Computed values

According to PBEsol ΔSCF on r2SCAN+rVV10 geometries, a surface Ga atom (bonded to 4 O, and to Cl of the adsorbate; 2.1 Å below the adsorbate-free surface's top heavy atom) beside intact adsorbed TiCl4 on bare amorphous InGaZnO4 (coverage 0.86 per nm²) (remark: its lab check passed, but had no case like this; one small patch, and a learned potential made the glass) has a Ga 2p3/2 binding energy shift relative to the substrate peak of 0.56 eV.